Computed values

Formula	System	Method	Remark	Result
lone nickel (Ni) atom on free-standing pristine monolayer 1H-MoS$_2$, lattice stretched 6% in both in-plane directions	-	r2SCAN+rVV10	this method missed its lab check	maximum binding energy over all sites, relative to the free atom (positive = bound) 3.57 eV; transition-state energy for penetration relative to the free atom -2.10 eV; energy of the Ni atom at its global minimum site, bulk Ni as reference 1.28 eV; energy at the through-sheet saddle point with respect to bulk nickel 2.74 eV
gaseous Ti(SH)2⁻	doublet, anion of: bis(sulfanyl)titanium	ωB97M-V//ωB97X-D3(BJ)	a ground state's spin is unsure	ΔE$_{el}$(doublet → quartet) 0.25 eV
wurtzite AlN with Y on 8.33% of the cation sites	(0001) film at -2% biaxial strain, one quasi-random Al44Y4N48 cell, single domain	r2SCAN+rVV10	this method missed its lab check	out-of-plane d$_{33}$,f of a substrate-clamped film 3.54 pm/V
gaseous BMe2(CH2tBu)	name: dimethyl(neopentyl)borane	PBE0-D3(BJ)//ωB97X-D3(BJ)	-	IE_v 9.68 eV; first adiabatic ionization energy 8.86 eV